Computed values

With DFT (r2SCAN), we obtain for an In atom (with a share of the trapped electrons; neighbours O at 2.18, 2.18, 2.27 and 2.27 Å; H at 2.28 Å; nearest metal Zn at 2.86 Å; 1.87 Å from the defect) at an O vacancy holding one H (charge -1; as H on metal; the missing O was bonded to 1 In, 1 Ga and 1 Zn; nearest metals In at 1.9 Å, Ga at 2.1 Å, Zn at 2.1 Å, Ga at 2.8 Å and Ga at 3.2 Å) in am-InGaZnO4 (remark: not checked against measurements; a learned potential made the glass; it may ionize in a larger cell; metals trap two of the electrons, and in HSE06 such forms are almost never as stable as charge +1; without the cell's charged background, about 0.2 eV higher per unit of positive charge; with the core hole its sign may differ) an initial-state indium 1s core-electron binding energy minus its mean value in the film without defects of -0.14 eV and a defect-induced initial-state shift in the In 1s binding energy of the same atom of 0.07 eV.